When low-density amorphous InGaZnO4 (4.75 g/cm³) with one O atom replaced by N (mean over sites) is calculated with DD-PBE0 (remark: a learned potential made the glass; not checked against measurements, and a related check on crystals missed), the energy of reaction of ½N2 with the oxygen vacancy of charge 0 to give a filled site of charge -1 (Fermi level at the bottom of the conduction band, negative if energetically favourable) is -0.21 eV.